Calculated properties

parallel bilayer of BN with its upper layer shifted 5/12 of the cell's long diagonal from Ab Ab stacking, at -1% biaxial strain, sites lettered from the bottom, anions in capitals, Ab Bc is at 1/3; r²SCAN+rVV10 (remark: not checked against measurements); energy relative to Ab Bc stacking: 2.38 meV per unit cell; interlayer spacing between the facing atomic planes: 3.311 Å; electrostatic potential step (vacuum above minus below): 75.1 mV